We ran DFT (PBEsol) on CuBaF₄ (space group #36) (+2% uniaxial strain along [100]) (remark: doubtful) and found that its uniaxial stress, positive in tension is 0.841 GPa.

We ran PBE+D3 on BiSb (bismuth antimonide) (space group #11) (-1% uniaxial strain along [001]) and found that its uniaxial stress, positive in tension is -0.800 GPa.

When Pb₂Cd₂CuAu (space group #22) (-1.5% uniaxial strain along [001]) is calculated with DFT (PBE) (remark: doubtful), the uniaxial stress, positive in tension is -0.672 GPa.

When Al₄Cu₃Ni (space group #47) (+1.2% uniaxial strain along [100]) is calculated with DFT (PBEsol), the uniaxial stress, positive in tension is 1.147 GPa.

When FeZr₆Te₂ (space group #189) (-3% uniaxial strain along [1-100]) is calculated with DFT (PBEsol) (remark: doubtful), the uniaxial stress, positive in tension is -4.940 GPa.

When TiSiC₂ (space group #156) (+4.5% uniaxial strain along [1-100], other dimensions held) is calculated with DFT (r2SCAN), the uniaxial stress, positive in tension is 14.60 GPa.

When SnCsClIBr (space group #123) (-2.4% uniaxial strain along [100]) is calculated with DFT (r2SCAN), the uniaxial stress, positive in tension is -1.188 GPa.

When half-Heusler lithium zinc phosphide (+0.5% uniaxial strain along [001]) is calculated with DFT (PBEsol) (remark: doubtful), the uniaxial stress, positive in tension is 0.597 GPa.

We ran optB88-vdW on Ga₃In₂Sb₅ (space group #44) (-3.6% uniaxial strain along [100], other dimensions held) and found that its uniaxial stress, positive in tension is -2.878 GPa.

When In₂GaSb₂Bi (space group #44) (-4.5% uniaxial strain along [001]) is calculated with DFT-LDA, the uniaxial stress, positive in tension is -1.558 GPa.

We ran DFT (PBEsol) on Hf₂BiKO₆ (space group #25) (+3% uniaxial strain along [100], other dimensions held) and found that its uniaxial stress, positive in tension is 7.155 GPa.

When Au4InBi (space group R3) (-3% uniaxial strain along [0001]) is calculated with DFT-LDA, the uniaxial stress, positive in tension is -2.869 GPa.

We ran DFT (PBEsol) on Cu₂AgCo (space group #25) (+1.6% uniaxial strain along [001]) (remark: doubtful) and found that its uniaxial stress, positive in tension is 2.034 GPa.

When β-silicon nitride (+3% uniaxial strain along [11-20]) is calculated with DFT (PBE), the uniaxial stress, positive in tension is 9.579 GPa.

We ran DFT (PBEsol) on Bi₂LaLi (space group #129) (+1.5% uniaxial strain along [110], other dimensions held) and found that its uniaxial stress, positive in tension is 1.344 GPa.

We ran DFT (PBEsol) on Ge₄TeSe₃ (space group #160) (+1.2% uniaxial strain along [0001]) and found that its uniaxial stress, positive in tension is 0.519 GPa.

We ran DFT (PBEsol) on AlInCu₂O₄ (space group #187) (+2% uniaxial strain along [0001]) and found that its uniaxial stress, positive in tension is 7.250 GPa.

When AlGa₂In₂As₅ (space group #8) (+0.5% uniaxial strain along [001]) is calculated with GFN1-xTB (tight binding), the uniaxial stress, positive in tension is 0.222 GPa.

When Co₃Rh₃W₂ (space group #38) (+3% uniaxial strain along [001]) is calculated with SevenNet-l3i5 (machine-learned potential), the uniaxial stress, positive in tension is 4.289 GPa.

We ran DFT (r2SCAN) on stage-1 rubidium graphite (+2.4% uniaxial strain along [010], other dimensions held) and found that its uniaxial stress, positive in tension is 13.60 GPa.

When AlF₃ (aluminum fluoride) (space group #221) (+3% uniaxial strain along [001], other dimensions held) is calculated with SCAN, the uniaxial stress, positive in tension is 8.911 GPa.

When Ba2SrPbHf4O12 (space group I4/mmm) (-2.4% uniaxial strain along [100]) is calculated with DFT (r2SCAN), the uniaxial stress, positive in tension is -6.354 GPa.

We ran DFT (PBEsol) on Pb4SSe3 (space group P4/mmm) (-4.5% uniaxial strain along [001], other dimensions held) and found that its uniaxial stress, positive in tension is -8.091 GPa.

When Cu₃Co₃V₂ (space group #12) (-3% uniaxial strain along [001]) is calculated with DFT (PBEsol) (remark: doubtful), the uniaxial stress, positive in tension is -4.283 GPa.